First-principles data

Compound & Symmetry & System & Functional & Remark & Work function [eV] & measured \\
\hline
monoclinic ordered NiGe0.5Si0.5 & P21/m, #11 & (010) surface, 6.9 Å film & PBEsol & - & 4.7 & - \\
Co2CuAl & - & (001) surface slab, about 8 Å thick (on the ordered crystal's own axes), with In for the outermost Al & PBEsol & - & 4.4 & - \\
HfSn3Te2S6 & - & sheet & optB88-vdW & doubtful & 5.6 & - \\
orthorhombic PdNiGeSi & Pmn21, #31 & (010) surface, 17.2 Å film & PBE & - & 4.7 & - \\
tetragonal Fe5Co4Ni & P4/mmm, #123 & (110) surface, 5.9 Å film & PBEsol & - & 5.0 & - \\
AgAl3 & - & (11-20) surface slab, about 10 Å thick & RPBE & - & 3.8 & - \\
L10 NiPd & - & (110) surface, 11.5 Å film & PBE & - & 4.9 & - \\
orthorhombic PtPdSi2 & Pmn21, #31 & (100) surface, 5.3 Å film & PBE & - & 4.6 & - \\
tetragonal Si2CGe & I-42d, #122 & (110) surface, 5.3 Å film & rev-vdW-DF2 & - & 4.9 & - \\
hexagonal ordered Hf0.5Zr0.5 & P-6m2, #187 & (11-20) surface, 9.5 Å film & PBE & - & 3.1 & - \\
trigonal Li5Al4 & P-3m1, #164 & (10-10) surface, 3.8 Å film & PBEsol & - & 2.5 & - \\
L11 NiCu & R-3m & (11-20) surface, 8.8 Å film & PBE & - & 4.5 & - \\
bcc W & - & (110) surface, 4.5 Å film & revPBE & - & 4.3 & work function 5.25 eV ((110) face, clean surface) \\
bcc Nb & - & (110) surface, 6.9 Å film & PBE & - & 4.7 & work function 4.33 eV ((110) face, photoelectric) \\
orthorhombic ordered Ta0.5Nb0.5N & Imm2, #44 & (100) surface, 4.4 Å film & PBE & - & 4.0 & - \\
cubic Ag & Fm-3m, #225 & (001) surface, 6.2 Å film & PBE & - & 4.3 & work function 4.64 eV (fcc, single crystal, (001) face) \\
orthorhombic TaPtAl2 & Pmc21, #26 & (010) surface, 5.7 Å film & r2SCAN & - & 4.0 & - \\
PdAl & - & (110) surface slab, about 9 Å thick, with Ti for the outermost Al & PBE & - & 4.1 & - \\
tetragonal Cu3Se2 & P-421m, #113 & (100) surface, 12.8 Å film & PBEsol & - & 5.5 & - \\
rhombohedral GeBi2Se2Te2 & R-3m, #166 & (10-11) surface, 7.1 Å film & r2SCAN & - & 4.9 & - \\
trigonal AgCuZn3 & P3m1, #156 & (11-20) surface, 6.4 Å film & LDA & - & 4.3 & - \\
ordered W0.5Mo0.5Se2 & - & neutral V_Mo in a sheet, 36-atom cell & PBE & doubtful & 4.8 & - \\
orthorhombic PtNiGe2 & Pmn21, #31 & (100) surface, 3.6 Å film & PBE & - & 4.9 & - \\
pyrite-type PdSb2 & - & (001) surface, 12.9 Å film & PBEsol & - & 4.5 & - \\